First-principles data

Task: estimate the r²SCAN-L result for the point defect Va<sub>C</sub><sup>0</sup> (next to 6 V) in niobium vanadium carbide (NbVC) (space group P3m1, no. 156) (36-atom cell, μ<sub>i</sub> = μ<sub>i</sub>(pure element)) (remark: doubtful: it includes the strain energy of another functional's geometry).
Answer: E<sub>f</sub> 3.06 eV

Task: estimate the MACE-MPA-0 (machine-learned potential) result for an In$_{\mathrm{Al}}^{×}$ center in ordered In$_{0.25}$Ga$_{0.25}$Al$_{0.5}$P (space group Pmm2) (pure-element reservoirs, 64-atom supercell).
Answer: E<sub>f</sub> 0.92 eV

Task: estimate the TM result for the point defect Ga<sub>Zn</sub><sup>0</sup> (site 3 of 3) in scandium zinc gallium oxide (ScZn<sub>3</sub>GaO<sub>6</sub>) (space group R3m, no. 160) (33-atom cell, μ<sub>i</sub> = μ<sub>i</sub>(pure element)) (remark: doubtful: it includes the strain energy of another functional's geometry).
Answer: E<sub>f</sub> -0.13 eV

Task: estimate the PET-OMat-S (machine-learned potential) result for the point defect Hf<sub>Fe</sub><sup>0</sup> (14-fold site) in Hf<sub>3</sub>TaFe<sub>4</sub> intermetallic (space group P4/mmm, no. 123) (32-atom cell, μ<sub>i</sub> = μ<sub>i</sub>(pure element)).
Answer: E<sub>f</sub> 2.22 eV